Computed values

orthorhombic Cu2Zn5BeAl2Se4S6 (C222) by HSE -> net magnetization 0.00 μB/atom
hexagonal La3WO6Cl3 (P6_3/m) by r²SCAN+rVV10 -> K_0 105 GPa
monoclinic MgZnSi2N4 (010) (Pc) by r²SCAN -> valence band maximum below the vacuum level 4.97 eV
Gd2VO2Se2 (R-3m) by r²SCAN -> D_calc 7.21 g/cm³, E_hull (compound itself excluded from the hull) 25 meV per atom, energy of cohesion 6.01 eV per atom
cubic Th3Ni3Sb4 (I-43d), neutral nickel vacancy defect by r²SCAN -> M_tot(with vacancy) − M_tot(pristine) 0.00 μB
rock-salt YAs (Fm-3m) by r²SCAN+rVV10 -> K_0 84 GPa
orthorhombic Y3AlO6 (121) (Pnma) by r²SCAN -> surface energy 1.25 J/m2
monoclinic K16Mo7O29 (Pm) by HSE -> computed lowest direct bandgap 3.02 eV
triclinic Na8Mg2In4SnGeTeSe4S11 (P1) by HSE -> computed energy gap 2.53 eV
triclinic Be11Al2Si11P24 (P1) by LAK -> D_calc 2.42 g/cm³, E_hull (compound itself excluded from the hull) 26 meV per atom
orthorhombic BeGeN2 (Pmc2_1), carriers: holes by HSE -> smallest eigenvalue of the HSE06 hole effective mass tensor 0.52 m₀, maximum effective mass of holes over all directions with the HSE06 hybrid functional 1.85 m₀, assured HSE06 hole DOS effective mass 1.19 m₀, hole Fermi surface complexity factor (HSE06) 1.3, assured HSE06 complexity factor for holes 1.3, HSE06 minimum direct VB1–VB2 splitting near the VBM 0.07 eV
rhombohedral Ti2NbTc2 (R-3m) by r²SCAN -> formation energy -0.43 eV per atom